First-principles data

formula; space group; system; theory; remark; result; experiment
γ-InSe; R3m; -1.5% uniaxial strain along [1-100]; r²SCAN+D3(BJ); -; calculated minimum direct energy gap 0.920 eV; unstrained InSe (rhombohedral, R3m): smallest direct gap = 1.35 eV
Ta2NbV2N5; P3m1; -; PBEsol; -; "mean density of states in a window of roughly ±0.2 eV centred on EF 0.108 states/eV per atom; shear modulus (VRH average) 247.4 GPa; Hill-averaged Young's modulus 600.0 GPa; single-crystal elastic constant C11 635.8 GPa; single-crystal elastic constant C12 203.2 GPa; single-crystal elastic constant C13 149.9 GPa"; -
HgB2C8P8; P-3m1, #164; -; rVV10; -; E_form 1.0 eV atom⁻¹; -
GeHfO4; Cmmm, #65; -; DD-PBE0; -; calculated minimum direct energy gap 3.762 eV; -
Cd2NaRbP2; P4mm, #99; fixed RbNaMg2P2 cell; DD-RSH-CAM; -; calculated band gap Eg 1.0 eV; -
ScLa3O; Pm-3m, #221; -; SevenNet-l3i5 (machine-learned potential); -; E_form -1.1 eV atom⁻¹; -
cubic BaFeO3; Pm-3m; -; PBEsol; -; "mean density of states in a window of roughly ±0.2 eV centred on EF 0.228 states/eV per atom; spin polarisation of the electronic states near the Fermi level -22.90 %; largest local spin magnetic moment μ_spin 2.755 Bohr magnetons"; -
SnPb3STe3; R3m, #160; uniaxial strain ∥ [0001]: +2%; LDA; -; average volume per atom 30 Å3/atom; -
WC-type ZrTe; -; uniaxial strain ∥ [11-20]: +1.5%; r2SCAN; -; average Poisson strain -0.437 %; -
KRbMg2Bi2; P4mm; -; r²SCANh; -; calculated band gap Eg 1.3 eV; -
PbHg2ZnS4; I-42m; -; r²SCAN+rVV10+SOC; -; E_form -0.5 eV atom⁻¹; -
SnBr2; C2/m; -; rVV10; -; lowest optical-branch frequency at the BZ center (negative for an imaginary mode) 24.52 cm^-1; -
CaZnRuSi2; I-4m2; -; HSE06; -; average volume per atom 17 Å3/atom; -
LiTeF6; Fm-3m, #225; -; r²SCAN+D3(BJ); -; mean density of states in a window of roughly ±0.2 eV centred on EF 0.430 states/eV per atom; -
WMo2S5Te; P3m1; -0.5% biaxial strain in the (0001) plane; r²SCAN+D3(BJ); -; "cell length a 3.209 angstrom; cell length c 18.98 angstrom; density 6.507 g/cc; average distance from each atom to its closest neighbor 2.438 angstrom; shortest bond length from Mo to its first coordination sphere 2.390 angstrom; first-shell Mo bond distance (max.) 2.691 angstrom"; -
NiIrMnV; Pmmm, #47; uniaxial strain ∥ [100]: +1%; r²SCAN+rVV10; doubtful; net magnetization 0.6 μ_B/atom; -
PdSi2; Pnnm; -; PBEsol; without LO-TO splitting; highest Γ-point phonon frequency 435 cm^-1; -
β-GaS; P63/mmc; -0.75% uniaxial strain along [0001]; r²SCAN+D3(BJ); -; "cell length a 3.579 angstrom; cell length c 15.37 angstrom; density 3.965 g/cc; average distance from each atom to its closest neighbor 2.326 angstrom; shortest bond length from Ga to its first coordination sphere 2.326 angstrom; first-shell Ga bond distance (max.) 2.432 angstrom"; "unstrained GaS (GaS type, P63/mmc): a = 3.585 Å; unstrained GaS (hexagonal (lamellar), P63/mmc): density = 3.86 g/cm³"
Hf4SnPbAs6; I-42m; -; PBEsol; -; average volume per atom 20 Å3/atom; -
Al2YLa5C2; I4/mmm, #139; -; PBEsol; -; θD^el 298.4 K; -
AlHf2C; R-3m, #166; -; r²SCAN+SOC; -; "mean density of states in a window of roughly ±0.2 eV centred on EF 0.259 states/eV per atom; mean Fermi speed 5.940 10⁵ m/s"; -
GaK2O2F; P-3m1, #164; -; LDA; -; electron effective mass m* 0.39 m0; -
Mo2Al; P-3m1; -; HSE06; -; average volume per atom 15 Å3/atom; -
Pb2Ge2SeTe3; R-3m; -; MACE-MPA-0 (machine-learned potential); without LO-TO splitting; highest Γ-point phonon frequency 158 cm^-1; -